The reaction W(CO)6 → W(CO)5* + CO* at a full inhibitor layer of butanethiol (bound by BuSH → C4H9S* + ½ H2; 5.6 per nm²), less one molecule per cell, on TiN (100), bare (cell footprint 1.78 nm², gas pressure set to 10 Pa) was studied in transition-state theory on rev-vdW-DF2//r2SCAN+rVV10 (remark: not checked against measurements; an unconfirmed saddle; other bonds change too; the reference layer relaxed to a lower form; with estimated vibrations), where its base-10 logarithm of the reverse rate coefficient in s⁻¹ at 250 °C equals 0.2. The reaction C3H10NSi* + H2 → C3H11NSi + H* at a full inhibitor layer of hexamethyldisilazane (bound by SiMe3(NHSiMe3) → SiC3H10N* + SiC3H9*; 1.3 per nm²) on Mo(110) (clean surface) (cell footprint 1.54 nm², gas pressure set to 10 Pa) was studied in transition-state theory on rev-vdW-DF2//r2SCAN+rVV10 (remark: r2SCAN+rVV10 missed its lab check on layers' densities and losses; a barrierless path may exist; a higher saddle may lie on the way), where its base-10 logarithm of the reverse rate coefficient in s⁻¹ at 250 °C equals 8.4 and its log10 of the reaction probability at 250 °C equals -5.9. The reaction Ru(dmbd)(CO)3 → C9H9O3Ru* + H* (by C-H scission; Ru(dmbd)(CO)3 = tricarbonyl(2,3-dimethylbutadiene)ruthenium) at a full inhibitor layer of acetic acid (bound by AcOH → C2H3O2* + ½ H2; 7.6 per nm²), less one molecule per cell, on Ru(0001) (clean surface) (cell footprint 1.57 nm², gas pressure set to 10 Pa) was studied in transition-state theory on rev-vdW-DF2//r2SCAN+rVV10 (remark: not checked against measurements; a product has no bond to the surface, and might desorb; with estimated vibrations), where its base-10 logarithm of the reverse rate coefficient in s⁻¹ at 250 °C equals 2.1. Within transition-state theory on rev-vdW-DF2//r2SCAN+rVV10, the reaction O-H* + HfCpCl3 → O-Hf(C5H5)Cl2* + HCl (HfCpCl3 = trichloro(cyclopentadienyl)hafnium) on a-Al2O3 with a surface OH coverage of 7.2 per nm² (cell footprint 1.11 nm², gas pressure set to 10 Pa) (remark: this method missed its lab check on sticking probabilities; a higher saddle may lie on the way; a lower path may exist; one patch of a glass that a learned potential made; other bonds change too; the slab has a lower form; with estimated vibrations) is found to have a base-10 logarithm of the reverse rate coefficient in s⁻¹ at 250 °C of 9.9 and a log10 of the reaction probability at 250 °C of 0.0. The reaction Hf(NEtMe)4 → C12H31HfN4* + H* (by C-H scission; Hf(NEtMe)4 = tetrakis(ethylmethylamido)hafnium) at a full inhibitor layer of butanethiol (bound by BuSH → C4H9S* + ½ H2; 6.1 per nm²), less one molecule per cell, on Cu(111) (clean surface) (cell footprint 1.48 nm², gas pressure set to 10 Pa) was studied in transition-state theory on rev-vdW-DF2//r2SCAN+rVV10 (remark: not checked against measurements; a surface atom is drawn up, over an unknown barrier; an unconfirmed saddle; with estimated vibrations), where its base-10 logarithm of the reverse rate coefficient in s⁻¹ at 250 °C equals 10.0. The reaction [C6H13S]* + Hf(NMe2)4 → NMe2* + [C6H13S]Hf(NMe2)3 (Hf(NMe2)4 = tetrakis(dimethylamido)hafnium) at a full inhibitor layer of hexanethiol (bound by HexSH + OH* → C6H13S* + H2O; 4.2 per nm²), less one molecule per cell, on amorphous HfO2 with 6.7 OH per nm² (1.19 nm² cell, gas at 10 Pa) was studied in transition-state theory on ωB97M-V//r2SCAN+rVV10 (remark: not checked against measurements; from a constrained structure, not a true saddle; in the adsorbed product the ligand only bridges to the surface; one patch of a glass that a learned potential made; the constraint may raise the top; with estimated vibrations), where its base-10 logarithm of the reverse rate coefficient in s⁻¹ at 250 °C equals 9.2. The reaction [C3H7O]* + Mo(CO)6 → [C3H7O]Mo(CO)5* + CO at a full inhibitor layer of isopropanol (bound by iPrOH → C3H7O* + ½ H2; 4.0 per nm²), less one molecule per cell, on bare W(110) (1.48 nm² cell, gas at 10 Pa) was studied in transition-state theory on r2SCAN+rVV10 (remark: not checked against measurements; from a constrained structure, not a true saddle; other bonds change too; the top may be a constrained point on the way into the layer; with estimated vibrations), where its base-10 logarithm of the reverse rate coefficient in s⁻¹ at 250 °C equals -23.3. The reaction N-H* + AlCl3 → N-AlCl2* + HCl on a-Si3N4 with 4.3 NH2/nm² and 4.3 NH/nm² (cell footprint 1.16 nm², gas pressure set to 10 Pa) was studied in transition-state theory on optB88-vdW//r2SCAN+rVV10 (remark: r2SCAN+rVV10 missed its lab check on sticking probabilities; its edge-sharing tetrahedra may be unusually reactive; one patch of a glass that a learned potential made; the adsorbed by-product has given its proton to another atom; the slab has a lower form), where its base-10 logarithm of the reverse rate coefficient in s⁻¹ at 250 °C equals 9.1.